Calculated properties

- Mn-doped antipolar orthorhombic Pbca ZrO2 with 3.12% Mn on the cation sites and 1.56% charge-compensating O vacancies on the O sites, zero external stress, random alloy modelled by one Zr31MnO63 SQS: HSE06 on r2SCAN+rVV10 geometries (remark: not checked against measurements) calculated VBM–CBM gap (counting any defect levels) 3.74 eV
- entrance-channel complex of the gas-phase MoBr4 + Al(CH3)2Cl → MoBr3Cl + Al(CH3)2Br exchange reaction, spin multiplicity 3: PW6B95-D3(BJ)//ωB97X-D3(BJ) (remark: not checked against measurements) ΔH(298 K) relative to separated reactants -37.5 kJ/mol
- a-InGaZnO (In:Ga:Zn = 4:2:3), In atom (with a share of the trapped electrons; neighbours O at 2.09, 2.27 and 2.37 Å; nearest metal Zn at 2.74 Å; 2.63 Å from the defect) at interstitial H (charge -1; as a hydroxyl; nearest metals Zn at 2.5 Å, Zn at 2.5 Å, In at 2.6 Å, In at 2.9 Å and In at 3.0 Å): HSE06 on r2SCAN geometries (remark: such values missed their lab check, which had only other elements; a learned potential made the glass; it may ionize in a larger cell; metals trap two of the electrons, and in HSE06 such forms are almost never as stable as charge +1) ¹¹⁵In quadrupole coupling C_Q (eQV_zz/h) -444 MHz, quadrupolar asymmetry parameter ηQ 0.34
- bare Ru(0001), reaction triazole → C2H2N3* + H* (by C-H scission; triazole = 1,2,4-triazole), 1.01 nm² cell, gas at 10 Pa: transition-state theory on r2SCAN+rVV10 (remark: this method missed its lab check on sticking probabilities) Arrhenius activation energy Ea with the adsorbed state as initial state, T = 250 °C 0.41 eV, log10 of the prefactor of the reaction from the adsorbed state in s⁻¹ at 250 °C 13.7, decadic logarithm of the rate coefficient in s⁻¹ for reaction out of the adsorbed state at 250 °C 9.7, log kb (base 10, backward reaction, s⁻¹) at 250 °C 1.1, log10 of the reactive sticking probability at 250 °C 0.0
- fluorine-for-selenium substitution paired with a neighbouring selenium vacancy within the same selenium sublayer of free-standing 1L 2H-WSe2: dielectric-dependent range-separated hybrid r2SCAN (remark: such values missed their lab check) E(-/2-) - E_VBM 2.77 eV, E_CBM - E(-/2-) -0.19 eV, vacuum-aligned ε(-1/-2) -3.00 eV
- C [Fd-3m], O on C's site: DD-RSH-CAM zero-phonon line for electron capture in charge state +1 3.41 eV, reorganization energy for electron capture by the q = +1 defect 0.88 eV, mean phonon energy of the q → q − 1 electron-capture transition with q = +1 37 meV, lower-bound Huang-Rhys factor for capture of an electron by the defect with charge +1 24.1, classical electron capture barrier for charge state +1 1.81 eV, emission peak energy for radiative electron capture in charge state +1 2.53 eV
- phosphosilicate glass with one P to eight Si (modelled as Si32P4O74), reaction Si-O + HCl → Si-Cl + H-O of one molecule with one Si-O bond, at one 1.63 Å bond picked as typical, with the attacked Si bonded to 4 O, and the leaving O to 2 Si at an angle of 156° to the bond, with the molecule beside it, before it reacts: r2SCAN+rVV10 (remark: the glass is a bond-switching model) Bader charge on Si at the site of attack 3.27 e, atoms-in-molecules (AIM) net charge of the leaving oxygen -1.64 e, Bader charge of the chlorine from the molecule -0.35 e, net atomic charge of the transferred H from Bader analysis 0.34 e
- gas-phase abstraction Ru(EtCp)(dmpd) + H → Ru(CH3C(CH2)CHC(CH2)CH2)(EtCp) + H2, dmpd: 2,4-dimethylpentadienyl: ωB97X-D3(BJ) ΔS_rxn at 298 K and 1 bar 25.7 J/(mol K), ZPE contribution to the enthalpy of reaction -10.1 kJ/mol